When CsCl-type LaHg (Pm-3m, #221) is calculated with GGA-PBEsol, the DOS within ~0.2 eV of EF is 1.348 states/eV per atom and the mean magnitude of the group velocity on the Fermi surface is 3.611 10⁵ m/s.
We ran AM05 on NbMo2CrN4 (P2/m) (+3% biaxial strain in the (100) plane) and found that its DOS within ~0.2 eV of EF is 0.511 states/eV per atom, its spin polarisation of the electronic states near the Fermi level is 5.53 % and its max. atomic spin moment ms is 1.343 μ_B.
When BaGe (Cmcm) (on the lattice of BaPb) is calculated with GGA-PBE, the DOS within ~0.2 eV of EF is 0.331 states/eV per atom and the mean magnitude of the group velocity on the Fermi surface is 4.350 10⁵ m/s.
We ran LDA on IrCo5 (C2/m, #12) and found that its DOS within ~0.2 eV of EF is 1.489 states/eV per atom, its spin polarisation of the electronic states near the Fermi level is -22.71 % and its max. atomic spin moment ms is 1.693 μ_B.
When SnSSe (P63mc) is calculated with optB88-vdW, the DOS within ~0.2 eV of EF is 0.432 states/eV per atom.
We ran r²SCAN on zinc-blende indium bismuthide (-2.4% biaxial strain parallel to (110), zero out-of-plane strain) (remark: doubtful) and found that its DOS within ~0.2 eV of EF is 0.049 states/eV per atom.
When InGa2PBi2 (P3m1, #156) is calculated with SCAN, the DOS within ~0.2 eV of EF is 0.155 states/eV per atom.
We ran WC on Zr3VC4 (Pm-3m) (+2% biaxial strain in the (110) plane) and found that its DOS within ~0.2 eV of EF is 0.370 states/eV per atom.
We ran revPBE on Pt2Cu3Al5 (P4/mmm, #123) (-0.75% biaxial strain parallel to (001)) (remark: doubtful) and found that its DOS within ~0.2 eV of EF is 0.282 states/eV per atom.
We ran GGA-PBEsol on Cs2NaNiF6 (Fm-3m, #225) and found that its DOS within ~0.2 eV of EF is 0.493 states/eV per atom, its spin polarisation of the electronic states near the Fermi level is 99.99 % and its max. atomic spin moment ms is 0.804 μ_B.
We ran LDA on Zr2NbO6 (P-3m1, #164) and found that its DOS within ~0.2 eV of EF is 0.667 states/eV per atom.
We ran LDA on PbCdTe2 (R-3m, #166) (remark: doubtful) and found that its DOS within ~0.2 eV of EF is 0.146 states/eV per atom.
We ran r²SCAN+D3(BJ) on SbGaP2 (P3m1, #156) and found that its DOS within ~0.2 eV of EF is 0.354 states/eV per atom.
When HfWN2 (P3m1, #156) is calculated with GGA-PBE, the DOS within ~0.2 eV of EF is 0.252 states/eV per atom and the mean magnitude of the group velocity on the Fermi surface is 2.303 10⁵ m/s.
When TiMoRu3Ni3 (P4mm, #99) is calculated with vdW-DF2, the DOS within ~0.2 eV of EF is 0.908 states/eV per atom.
We ran GGA-PBE on Pd3Pt3GeSi2 (P-6, #174) and found that its DOS within ~0.2 eV of EF is 0.205 states/eV per atom.
We ran r²SCAN+D3(BJ) on Li2CuAs (Fm-3m, #225) and found that its DOS within ~0.2 eV of EF is 0.271 states/eV per atom and its mean magnitude of the group velocity on the Fermi surface is 5.575 10⁵ m/s.
When Sr2Tl2NP (Pmmm, #47) (under an applied pressure of 1 GPa) is calculated with GGA-PBEsol, the DOS within ~0.2 eV of EF is 0.498 states/eV per atom.
When PtSn4 (Ccce, #68) (+1% biaxial strain parallel to (001)) is calculated with GGA-PBEsol, the DOS within ~0.2 eV of EF is 0.342 states/eV per atom, the total energy per atom referenced to zero strain is 1.658 meV per atom and the average in-plane normal stress (+ tensile, − compressive) is 1.226 GPa.
We ran LDA on Ni3Sn2Bi2 (Cm, #8) (-3% biaxial strain parallel to (010)) (remark: doubtful: the k-mesh, or the interpolation on it, may be too coarse) and found that its DOS within ~0.2 eV of EF is 0.425 states/eV per atom.
When PdAu (R-3m, #166) is calculated with r²SCAN (remark: doubtful: the average over energy may be far from the value at the Fermi level itself, and can even change the other way), the DOS within ~0.2 eV of EF is 0.590 states/eV per atom.
We ran GGA-PBEsol on ZrTiSi4 (F222) (+3% uniaxial strain along [001]) and found that its DOS within ~0.2 eV of EF is 0.371 states/eV per atom, its total energy per atom referenced to zero strain is 15.05 meV per atom and its σ_uniaxial (tensile > 0) is 10.05 GPa.
When Ga2SbF (P-6m2) is calculated with r²SCAN+rVV10, the DOS within ~0.2 eV of EF is 0.192 states/eV per atom.
When ScTaPtZn (P4mm, #99) is calculated with GGA-PBE, the DOS within ~0.2 eV of EF is 0.697 states/eV per atom and the mean magnitude of the group velocity on the Fermi surface is 3.717 10⁵ m/s.
When ScFeS3 (Pm-3m, #221) is calculated with r²SCAN, the DOS within ~0.2 eV of EF is 0.719 states/eV per atom, the spin polarisation of the electronic states near the Fermi level is -70.35 % and the max. atomic spin moment ms is 2.592 μ_B.
When ZrSi4CGe4 (R3m, #160) (under an applied pressure of 3 GPa) is calculated with LDA, the DOS within ~0.2 eV of EF is 0.540 states/eV per atom.
We ran LDA on B2NAs (C2/m, #12) (remark: doubtful: the cells may differ in a second way, such as a distortion that only some of them made, so their differences needn't come from the stated change) and found that its DOS within ~0.2 eV of EF is 0.143 states/eV per atom.
We ran GGA-PBE on GaBSb2 (P3m1, #156) and found that its DOS within ~0.2 eV of EF is 0.095 states/eV per atom.
We ran GGA-PBE on PbAl2SnO6 (P4/mmm) (on the lattice of PbTi2SnO6) and found that its DOS within ~0.2 eV of EF is 0.342 states/eV per atom.
When GaAlPSb (R3m, #160) is calculated with LDA (remark: doubtful), the DOS within ~0.2 eV of EF is 0.028 states/eV per atom.
We ran r²SCAN on Hg3Se2Te (P-3m1, #164) (remark: doubtful) and found that its DOS within ~0.2 eV of EF is 0.447 states/eV per atom.
We ran PBE+D3(BJ) on GaVS2Se2 (P-4m2) (-3% biaxial strain in the (001) plane) and found that its DOS within ~0.2 eV of EF is 0.465 states/eV per atom, its spin polarisation of the electronic states near the Fermi level is 64.05 %, its max. atomic spin moment ms is 1.031 μ_B, its total energy per atom referenced to zero strain is 10.28 meV per atom and its average in-plane normal stress (+ tensile, − compressive) is -2.301 GPa.